Computed values

## Rb2KFe2S4 (Cmcm)
r²SCAN results
ρ_calc: 3.03 g cm⁻³
cohesion energy: 3.69 eV atom⁻¹

## PdPtSe2 (palladium platinum selenide) (Pmna, No. 53)
r2SCAN+rVV10 results
K0: 107 GPa

## CaPt2Cu3 intermetallic (P6/mmm, No. 191)
r²SCAN results
magnetic moment per atom: 0.0 Bohr magnetons per atom

## KScSe2 (potassium scandium selenide) (R-3m, No. 166), gap: HSE06, wavelength: 589, thickness: 500
r2SCAN+rVV10 with independent particles and HSE06's gap, where absorption reaches 1 per μm results
remark: by direct transitions alone, 0.82 eV above the indirect gap
E(α = 1 μm⁻¹): 3.10 eV

## Ti6Ag2Zn intermetallic (I4/mmm, No. 139), non-spin-polarized
r²SCAN results
G-modulus: 58 GPa
E-modulus: 149 GPa

## MnFe2TcO6 (R3)
r2SCAN+U results
ρ_calc: 5.63 g cm⁻³

## ZnHfTeO6 (R3, No. 146)
r2SCANh results
volume per atom: 12 Å3/atom

## Ni3Pt4O8 (nickel platinum oxide) (P-1, No. 2)
r2SCAN+U results
formation enthalpy: -0.8 eV atom⁻¹